Computed values

Compound & Symmetry & Theory & Result \\
\hline
Au₆Ba₂Ge & P-3m1, trigonal & DFT-r2SCAN & states at the Fermi level per eV per atom of its element (Ba 5d) 0.34; states at the Fermi level per eV per atom of its element (Au 5d) 0.062; states at the Fermi level per eV per atom of its element (Ge 4s) 0.069; states at the Fermi level per eV per atom of its element (Ge 4p) 0.46 \\
Cu4In & I4/m & DFT-r2SCAN & unscreened plasma energy of free electrons 9.16 eV; lowest plasmon 12.05 eV; plasmonic quality −ε1/ε2 at 633 nm 5.9; sunlight absorbed by an opaque piece 19 %; daylight through a 10 nm film 53 %; width of hyperbolic range 0.00 eV \\